Within PBEsol, a (11-20)-oriented GaBSb$_{2}$ surface (space group R3m) (8.0-Å-thick slab) is found to have a surface energy of 0.53 J/m².

The (110) surface of PdSe2 (space group Pa-3) (4.4 Å film) was studied in PBE, where its mean distance to the nearest neighbour equals 2.398 Å, its distance between the film's outermost nuclei equals 4.879 Å and its shortest distance between two atoms equals 2.371 Å.